Simulation summary

When WSe<sub>3</sub> [Pm-3m] is calculated with PBEsol+SOC, the electronic density of states near the Fermi level (within about 0.2 eV) is 0.755 states/eV per atom and the avg. Fermi velocity v<sub>F</sub> is 5.336 10⁵ m/s.
We ran DFT (PBEsol) on ordered In<sub>0.6</sub>Al<sub>0.4</sub>P [I-4m2] ((001) biaxial strain, ε = -1%) and found that its ε<sub>zz</sub> (z normal to the (001) plane) is 1.103 %.